## tetragonal SrI2 in P42/m, #84
r2SCAN+rVV10 results
net magnetic moment μ: 0.00 Bohr magnetons per atom

## triclinic PtKrF6 in P-1, #2
r2SCAN results
E_f: -1.08 eV per atom

## orthorhombic SnCsBr3 in Pnma, #62
PBE results
density: 4.04 g/cc
energy above the lowest-energy combination of other phases: -23 meV/atom
energy of cohesion: 2.85 eV per atom

## spinel FeMn2O4 in I41/amd, #141
r2SCAN results
density: 5.08 g/cc
energy above the lowest-energy combination of other phases: -2 meV/atom
energy of cohesion: 5.15 eV per atom
DOS at EF: 0.46 per eV per atom

## hexagonal HfMnS2 in P63/mmc, #194
r2SCAN results
calculated energy band gap: 0.00 eV

## rhombohedral Os7Lu3B2 in R-3m, #166
PBE results
density: 16.74 g/cc
energy above the lowest-energy combination of other phases: 101 meV/atom
energy of cohesion: 7.27 eV per atom
DOS at EF: 0.82 per eV per atom

## tetragonal TlFr4IBr4 in P4mm, #99
r2SCAN+rVV10 results
E_f: -1.73 eV per atom

## hexagonal Ru6Ta7B8 in P6/m, #175
r2SCAN results
net magnetic moment μ: 0.00 Bohr magnetons per atom

## KEuPO4 in P21/m
r2SCAN+rVV10 results
density: 4.35 g/cc
energy above the lowest-energy combination of other phases: 80 meV/atom
energy of cohesion: 5.45 eV per atom

## villiaumite (NaF)
r2SCAN results
bulk modulus B: 55 GPa
experimental value: bulk modulus = 46.5 GPa (rocksalt, 293 K)

## P4S3I2 in R3m
r2SCAN+D4 results
calculated minimum vertical gap between the valence and conduction bands: 1.61 eV

## hexagonal ThOCl2 in P63/mmc, #194
HSE06 results
calculated minimum vertical gap between the valence and conduction bands: 5.05 eV